DFT results

- gas-phase reaction NbMeF4 → NbF4 + Me: ωB97M-V//PBE0-D3(BJ) (remark: not checked against measurements) bond dissociation energy at 298 K (as an enthalpy) 227.3 kJ/mol, reaction free energy at 298 K and 1 bar 182 kJ/mol, reaction free energy at 500 K and 1 bar 150 kJ/mol, reaction free energy at 700 K and 1 bar 118 kJ/mol
- gas-phase reaction In(hfac)3 → In(hfac)2 + hfac, hfac: hexafluoroacetylacetonato: r2SCAN-D4//PBE0-D3(BJ) (remark: not checked against measurements) bond dissociation energy at 298 K (as an enthalpy) 380.1 kJ/mol
- gas-phase reaction TiF4(PH3) → TiF4 + PH3: ωB97M(2)//PBE0-D3(BJ) (remark: not checked against measurements) bond dissociation energy at 298 K (as an enthalpy) 19.8 kJ/mol
- the gas-phase reaction Pt(CO)3(CNMe) → Pt(CO)2(CNMe) + CO, CNMe: methyl isocyanide: ωB97M(2)//PBE0-D3(BJ) (remark: not checked against measurements) bond dissociation energy at 298 K (as an enthalpy) 58.5 kJ/mol
- gas-phase reaction AlH2(hmds) → AlH2 + hmds, hmds: bis(trimethylsilyl)amido: CCSD(T)//PBE0-D3(BJ) (remark: not checked against measurements) bond dissociation energy at 298 K (as an enthalpy) 471.7 kJ/mol
- gas-phase reaction ZnCl(NHEt) → ZnCl + NHEt: CCSD(T)//PBE0-D3(BJ) (remark: not checked against measurements) bond dissociation energy at 298 K (as an enthalpy) 329.5 kJ/mol
- the gas-phase reaction SiH3(nPr) → SiH3 + nPr: PBE0-D3(BJ) bond dissociation energy at 298 K (as an enthalpy) 340.7 kJ/mol, reaction entropy at 298 K and 1 bar 176 J/(mol K)
- gas-phase reaction GeMe3(SiMe3) → GeMe3 + SiMe3: r2SCAN-D4//PBE0-D3(BJ) bond dissociation energy at 298 K (as an enthalpy) 291.6 kJ/mol
- gas-phase reaction AuMe3(NCMe) → AuMe3 + MeCN, NCMe: acetonitrile: ωB97M(2)//PBE0-D3(BJ) (remark: this method missed its lab check) bond dissociation energy at 298 K (as an enthalpy) 89.7 kJ/mol
- gas-phase reaction IrCl(PF3)2 → Ir(PF3)2 + Cl: ωB97M(2)//PBE0-D3(BJ) (remark: not checked against measurements) bond dissociation energy at 298 K (as an enthalpy) 441.8 kJ/mol
- gas-phase reaction ZnClI → ZnI + Cl: ωB97M(2)//PBE0-D3(BJ) bond dissociation energy at 298 K (as an enthalpy) 422.7 kJ/mol
- gas-phase reaction BF3 → BF2 + F: PBE0-D3(BJ) (remark: not checked against measurements) bond dissociation energy at 298 K (as an enthalpy) 691.0 kJ/mol, reaction entropy at 298 K and 1 bar 151 J/(mol K)
- the gas-phase reaction GeMe3(iPr) → GeMe3 + iPr: CCSD(T)//PBE0-D3(BJ) bond dissociation energy at 298 K (as an enthalpy) 316.8 kJ/mol
- gas-phase reaction Hf(NMe2)3(OMe) → Hf(NMe2)3 + OMe: PBE0-D3(BJ) (remark: not checked against measurements) bond dissociation energy at 298 K (as an enthalpy) 478.7 kJ/mol, reaction entropy at 298 K and 1 bar 157 J/(mol K)
- gas-phase reaction ZrF2(OH)2 → ZrF(OH)2 + F: PBE0-D3(BJ) (remark: not checked against measurements) bond dissociation energy at 298 K (as an enthalpy) 635.1 kJ/mol, reaction entropy at 298 K and 1 bar 133 J/(mol K)
- gas-phase reaction Al(NMe2)2(OiPr) → Al(NMe2)(OiPr) + NMe2: ωB97M-V//PBE0-D3(BJ) (remark: not checked against measurements) bond dissociation energy at 298 K (as an enthalpy) 390.7 kJ/mol, reaction free energy at 298 K and 1 bar 332 kJ/mol, reaction free energy at 500 K and 1 bar 292 kJ/mol, reaction free energy at 700 K and 1 bar 252 kJ/mol
- the gas-phase reaction ScCl3(AsH3) → ScCl3 + AsH3: ωB97M-V//PBE0-D3(BJ) (remark: not checked against measurements) bond dissociation energy at 298 K (as an enthalpy) 73.6 kJ/mol, reaction free energy at 298 K and 1 bar 33 kJ/mol, reaction free energy at 500 K and 1 bar 4 kJ/mol, reaction free energy at 700 K and 1 bar -25 kJ/mol
- the gas-phase reaction ZrPh(OMe)3 → Zr(OMe)3 + Ph: ωB97M-V//PBE0-D3(BJ) (remark: not checked against measurements) bond dissociation energy at 298 K (as an enthalpy) 342.1 kJ/mol, reaction free energy at 298 K and 1 bar 289 kJ/mol, reaction free energy at 500 K and 1 bar 249 kJ/mol, reaction free energy at 700 K and 1 bar 210 kJ/mol
- gas-phase reaction Sn(NMe2) → Sn + NMe2: r2SCAN-D4//PBE0-D3(BJ) (remark: not checked against measurements; spin-orbit coupling is treated only roughly) bond dissociation energy at 298 K (as an enthalpy) 224.6 kJ/mol
- gas-phase reaction Zr(OMe)3(OiPr) → Zr(OMe)3 + OiPr: ωB97M-V//PBE0-D3(BJ) (remark: not checked against measurements) bond dissociation energy at 298 K (as an enthalpy) 475.0 kJ/mol, reaction free energy at 298 K and 1 bar 420 kJ/mol, reaction free energy at 500 K and 1 bar 378 kJ/mol, reaction free energy at 700 K and 1 bar 336 kJ/mol
- gas-phase reaction CoCp(CO)2 → CoCp(CO) + CO: CCSD(T)//PBE0-D3(BJ) (remark: a large T1 diagnostic) bond dissociation energy at 298 K (as an enthalpy) 177.3 kJ/mol
- gas-phase reaction Rh(CO)3 → Rh(CO)2 + CO: ωB97M(2)//PBE0-D3(BJ) (remark: not checked against measurements) bond dissociation energy at 298 K (as an enthalpy) 139.8 kJ/mol
- gas-phase reaction MoO(OEt)4 → MoO(OEt)3 + OEt: ωB97M(2)//PBE0-D3(BJ) (remark: not checked against measurements) bond dissociation energy at 298 K (as an enthalpy) 287.7 kJ/mol
- gas-phase reaction AlF(OH)2 → AlF(OH) + OH: CCSD(T)//PBE0-D3(BJ) (remark: not checked against measurements) bond dissociation energy at 298 K (as an enthalpy) 537.7 kJ/mol
- the gas-phase reaction YCl2(OMe) → YCl2 + OMe: CCSD(T)//PBE0-D3(BJ) (remark: not checked against measurements) bond dissociation energy at 298 K (as an enthalpy) 495.9 kJ/mol
- gas-phase reaction Cu(iPrCp)2 → Cu(iPrCp) + iPrCp: PBE0-D3(BJ) (remark: not checked against measurements; the functionals disagree widely) bond dissociation energy at 298 K (as an enthalpy) 217.0 kJ/mol, reaction entropy at 298 K and 1 bar 205 J/(mol K)
- gas-phase reaction SiEtF3 → SiEtF2 + F: r2SCAN-D4//PBE0-D3(BJ) bond dissociation energy at 298 K (as an enthalpy) 666.8 kJ/mol
- gas-phase reaction Ag(thd) → Ag + thd, thd: 2,2,6,6-tetramethyl-3,5-heptanedionato: ωB97M-V//PBE0-D3(BJ) (remark: not checked against measurements) bond dissociation energy at 298 K (as an enthalpy) 250.7 kJ/mol, reaction free energy at 298 K and 1 bar 204 kJ/mol, reaction free energy at 500 K and 1 bar 171 kJ/mol, reaction free energy at 700 K and 1 bar 139 kJ/mol
- gas-phase reaction NbCl4 → NbCl3 + Cl: CCSD(T)//PBE0-D3(BJ) (remark: not checked against measurements) bond dissociation energy at 298 K (as an enthalpy) 392.9 kJ/mol
- the gas-phase reaction ZrI(NMe2)3 → ZrI(NMe2)2 + NMe2: PBE0-D3(BJ) (remark: not checked against measurements) bond dissociation energy at 298 K (as an enthalpy) 368.0 kJ/mol, reaction entropy at 298 K and 1 bar 203 J/(mol K)
- gas-phase reaction Ir(acac)(C4H6) → Ir(acac) + butadiene, C4H6: butadiene, acac: acetylacetonato: CCSD(T)//PBE0-D3(BJ) (remark: not checked against measurements) bond dissociation energy at 298 K (as an enthalpy) 410.2 kJ/mol
- gas-phase reaction Si(NMe2)3(Me-amd) → Si(NMe2)3 + Me-amd, Me-amd: N,N'-dimethylacetamidinato: ωB97M-V//PBE0-D3(BJ) (remark: not checked against measurements) bond dissociation energy at 298 K (as an enthalpy) 423.4 kJ/mol, reaction free energy at 298 K and 1 bar 354 kJ/mol, reaction free energy at 500 K and 1 bar 307 kJ/mol, reaction free energy at 700 K and 1 bar 260 kJ/mol